Computed values

Calculations on the O atom occupying a grain-boundary interstice in hcp Ru, asymmetric 77° boundary, (9 -5 -4 -3)/(-3 8 -5 -7) (site no. 60 of 116 in order of increasing energy from a machine-learning potential, 1.09 solutes per nm²) with DFT (r2SCAN) yield a closest O-Ru approach of 1.96 Å, a QTAIM (Bader) atomic charge of the O solute of -0.98 e and a Voronoi volume of the oxygen solute atom of 10.5 Å³.